First-principles data

| formula | space group | system | theory | remark | result |
|---|---|---|---|---|---|
| CuKS | P6_3/mmc, No. 194 | V_K^{0}, supercell of 24 atoms | r2SCAN meta-GGA | doubtful | net spin moment of the cell 0.500 μB; largest spin moment on one atom 0.038 μB |
| CrSi4P4 | P1, No. 1 | S_P (site 1 of 4), 1/16 substitution | DFT (PBEsol) | doubtful: the average over energy may be far from the value at the Fermi level itself, and can even change the other way | spin polarisation near the Fermi level -77.90 % |
| Sn2Pd4Ca (101) surface | I4/mcm, No. 140 | 8.7 Å slab | r2SCAN meta-GGA | - | work function 4.09 eV |
| ordered Al0.5Ga0.5N (11-20) surface | P3m1, No. 156 | 6.3 Å slab | DFT-LDA | - | calculated smallest direct gap 2.265 eV |
| open-framework Si (Si24) | Cmcm | Re substituting for Si (site 2 of 3), 1 in 36 | SevenNet-0 (machine-learned potential) | - | substitution energy 1.22 eV |
| Mg6RhAg | C2/m | Au substituting for Mg (13-fold site), 1 in 24 | HSE06 hybrid DFT | - | density of states within about 0.4 eV of the Fermi level 0.292 states/eV per atom |
| chalcopyrite cadmium tin arsenide | I-42d, No. 122 | Al_Cd, 1/8 substitution | r2SCAN meta-GGA | - | calculated gap between filled and empty levels 0.000 eV |
| KLuO2 | R-3m | neutral Lu vacancy, 28-atom cell | rSCAN | - | net spin moment of the cell 3 μB; largest spin moment on one atom 0.293 μB |